Calculated properties

Calculations on O vacancy with added S near the amorphous Al$_2$O$_3$/amorphous In$_3$GaZn$_2$O$_8$ interface (0.4 Å into the amorphous Al2O3 from interface 1) with TASK (remark: one site in one model; the passivant doesn't stay bonded at the defect; its depth differs with its charge; the same calculation in HSE06 missed its lab check) yield a thermodynamic transition level ε(+4/+2) relative to the valence band maximum of amorphous In$_3$GaZn$_2$O$_8$ of 0.29 eV.
Calculations on oxygen vacancy (V_O) close to the interface between amorphous HfO$_2$ and amorphous In$_3$GaZn$_2$O$_8$ (2.8 Å into the amorphous In3GaZn2O8 from interface 2, at a site bonded to 3 In + 1 Zn) with HISS (remark: one site in one model; a metastable level in HSE06; the glass itself may hold the carrier; a lower structure may be missing; the same calculation in HSE06 missed its lab check) yield a thermodynamic transition level ε(+2/+1) relative to the valence band maximum of amorphous In$_3$GaZn$_2$O$_8$ of 2.89 eV.